Experiment gives unstrained CaO (NaCl structure, Fm-3m) a smallest direct gap of 6.88 eV (2 K, at X).
Q: What does GGA-PBEsol give for rock-salt CaO [Fm-3m] (-2% biaxial strain in the (110) plane)?
A: The calculated minimum direct band gap is 3.787 eV.